DFT results

When the 12 O atoms (those within 4 Å of the defect) at an O vacancy (charge +2; the missing O was bonded to 2 In and 2 Zn; nearest metals In at 2.4 Å, Zn at 2.4 Å, Zn at 2.5 Å, In at 2.7 Å and Ga at 3.4 Å) in low-density amorphous structure of InGaZnO4 at 5.24 grams per cubic centimetre is calculated with r2SCAN (remark: not checked against measurements; a learned potential made the glass; without the cell's charged background, about 0.2 eV higher per unit of positive charge), the average O 1s XPS binding-energy shift (initial-state approximation, referenced to the same atoms without the defect) is 0.28 eV.